Compound & Space group & Case & Theory & Remark & Ballistic electrical conductance per unit width with a rigid -0.2 eV shift of the Fermi level [G₀/nm] & Ballistic electrical conductance per unit width with a rigid -0.1 eV shift of the Fermi level [G₀/nm] & Ballistic electrical conductance per unit width with a rigid +0.1 eV shift of the Fermi level [G₀/nm] & Ballistic electrical conductance per unit width with a rigid +0.2 eV shift of the Fermi level [G₀/nm] \\
\hline
orthorhombic TiSi$_{2}$ (titanium disilicide) & Fddd & freestanding 0.62 nm (010) film, at 300 K with current in the [100] direction, ordered fluorine adatoms on the upper surface at 4.9 per nm², 9 atomic planes, both surfaces ending in silicon and cut 0.72 Å above the nearest underlying titanium plane, axes a, b, c in order of increasing length & r²SCAN & not checked against measurements & 2.82 & 2.42 & 2.46 & 3.13 \\